amorphous 1:2:1 indium-gallium-zinc oxide, O vacancy holding one H (charge 0; as H on metal; the missing O was bonded to 3 In and 1 Ga; nearest metals Ga at 2.2 Å, In at 2.4 Å, In at 2.5 Å, In at 2.6 Å and Zn at 3.1 Å) by LAK on r2SCAN geometries (remark: not checked against measurements; a learned potential made the glass; it may ionize in a larger cell; this form is never the stable one in HSE06) → standard deviation of the full EPR spectrum due to In, Ga and H hyperfine splittings 768.0 mT, residual In, Ga and H hyperfine-induced ESR width without the dominant nucleus (SD of the full spectrum about its centre) 25.0 mT, normalized participation ratio of the spin density (~170-atom cell) 0.031
low-density a-InGaZnO4 model with ρ = 5.53 g·cm⁻³, O vacancy holding one H (charge 0; as H on metal; the missing O was bonded to 1 In and 2 Ga; nearest metals Ga at 1.6 Å, In at 2.1 Å, Ga at 2.4 Å, In at 3.5 Å and Zn at 3.5 Å) by LAK on r2SCAN geometries (remark: not checked against measurements; a learned potential made the glass; this form is never the stable one in HSE06) → standard deviation of the full EPR spectrum due to In, Ga and H hyperfine splittings 57.4 mT, residual In, Ga and H hyperfine-induced ESR width without the dominant nucleus (SD of the full spectrum about its centre) 16.4 mT, normalized participation ratio of the spin density (~170-atom cell) 0.042
a-Ga-Zn-O (cation ratio Ga:Zn = 1:2), interstitial H (charge 0; as H on metal; nearest metals Zn at 1.7 Å, Zn at 1.8 Å, Zn at 1.9 Å, Zn at 2.8 Å and Zn at 3.5 Å) by HSE06 on r2SCAN geometries (remark: not checked against measurements; a learned potential made the glass; the structure isn't a minimum in HSE06; this form is never the stable one in HSE06) → standard deviation of the full EPR spectrum due to In, Ga and H hyperfine splittings 12.4 mT, residual In, Ga and H hyperfine-induced ESR width without the dominant nucleus (SD of the full spectrum about its centre) 0.4 mT, normalized participation ratio of the spin density (~160-atom cell) 0.039
amorphous Ga-Zn oxide (Ga:Zn = 1:1), O vacancy (charge +1; the missing O was bonded to 2 Ga and 1 Zn; nearest metals Ga at 1.6 Å, Ga at 1.8 Å, Zn at 2.5 Å, Ga at 3.0 Å and Zn at 3.3 Å) by LAK on r2SCAN geometries (remark: not checked against measurements; a learned potential made the glass; this form is never the stable one in HSE06) → standard deviation of the full EPR spectrum due to In, Ga and H hyperfine splittings 87.9 mT, residual In, Ga and H hyperfine-induced ESR width without the dominant nucleus (SD of the full spectrum about its centre) 14.9 mT, normalized participation ratio of the spin density (~160-atom cell) 0.041
amorphous In-Ga-Zn oxide (In:Ga:Zn = 2:1:3), O vacancy (charge +1; the missing O was bonded to 2 In and 2 Zn; nearest metals Zn at 2.0 Å, In at 2.1 Å, In at 2.4 Å, Zn at 2.8 Å and In at 3.4 Å) by HSE06 on r2SCAN geometries (remark: not checked against measurements; a learned potential made the glass; it may ionize in a larger cell; this form is never the stable one in HSE06) → standard deviation of the full EPR spectrum due to In, Ga and H hyperfine splittings 438.1 mT, residual In, Ga and H hyperfine-induced ESR width without the dominant nucleus (SD of the full spectrum about its centre) 26.4 mT, normalized participation ratio of the spin density (~160-atom cell) 0.039
amorphous 1:3:2 indium-gallium-zinc oxide, O vacancy (charge +1; the missing O was bonded to 3 Ga; nearest metals Ga at 1.7 Å, Ga at 1.9 Å, Ga at 2.2 Å, Ga at 3.4 Å and Ga at 3.5 Å) by LAK on r2SCAN geometries (remark: not checked against measurements; a learned potential made the glass; this form is never the stable one in HSE06) → standard deviation of the full EPR spectrum due to In, Ga and H hyperfine splittings 61.1 mT, residual In, Ga and H hyperfine-induced ESR width without the dominant nucleus (SD of the full spectrum about its centre) 13.9 mT, normalized participation ratio of the spin density (~170-atom cell) 0.045
amorphous In-Ga-Zn oxide (In:Ga:Zn = 4:2:3), O vacancy (charge +1; the missing O was bonded to 1 In, 1 Ga and 1 Zn; nearest metals Ga at 1.7 Å, In at 2.0 Å, Zn at 2.3 Å, In at 3.2 Å and Zn at 3.4 Å) by HSE06 on r2SCAN geometries (remark: not checked against measurements; a learned potential made the glass; this form is never the stable one in HSE06) → standard deviation of the full EPR spectrum due to In, Ga and H hyperfine splittings 90.2 mT, residual In, Ga and H hyperfine-induced ESR width without the dominant nucleus (SD of the full spectrum about its centre) 44.2 mT, normalized participation ratio of the spin density (~170-atom cell) 0.049
a-Ga-Zn-O (cation ratio Ga:Zn = 5:1), O vacancy (charge +1; the missing O was bonded to 3 Ga; nearest metals Ga at 1.8 Å, Ga at 1.9 Å, Ga at 2.5 Å, Zn at 3.1 Å and Ga at 3.4 Å) by DFT-r2SCAN (remark: not checked against measurements; a learned potential made the glass; this form is never the stable one in HSE06) → standard deviation of the full EPR spectrum due to In, Ga and H hyperfine splittings 80.2 mT, residual In, Ga and H hyperfine-induced ESR width without the dominant nucleus (SD of the full spectrum about its centre) 22.0 mT, normalized participation ratio of the spin density (~170-atom cell) 0.036
amorphous 1:3:6 indium-gallium-zinc oxide, O vacancy holding one H (charge 0; as H on metal; the missing O was bonded to 1 Ga and 3 Zn; nearest metals Zn at 1.6 Å, Zn at 1.7 Å, Zn at 1.8 Å, Zn at 3.5 Å and Zn at 3.5 Å) by LAK on r2SCAN geometries (remark: not checked against measurements; a learned potential made the glass; this form is never the stable one in HSE06) → standard deviation of the full EPR spectrum due to In, Ga and H hyperfine splittings 4.5 mT, residual In, Ga and H hyperfine-induced ESR width without the dominant nucleus (SD of the full spectrum about its centre) 2.4 mT, normalized participation ratio of the spin density (~150-atom cell) 0.046
a-Ga-Zn-O (cation ratio Ga:Zn = 2:1), O vacancy holding one H (charge 0; as H on metal; the missing O was bonded to 3 Ga; nearest metals Ga at 1.7 Å, Ga at 1.7 Å, Ga at 2.0 Å, Ga at 3.3 Å and Zn at 3.4 Å) by DFT-r2SCAN (remark: not checked against measurements; a learned potential made the glass; this form is never the stable one in HSE06) → standard deviation of the full EPR spectrum due to In, Ga and H hyperfine splittings 123.7 mT, residual In, Ga and H hyperfine-induced ESR width without the dominant nucleus (SD of the full spectrum about its centre) 18.8 mT, normalized participation ratio of the spin density (~170-atom cell) 0.029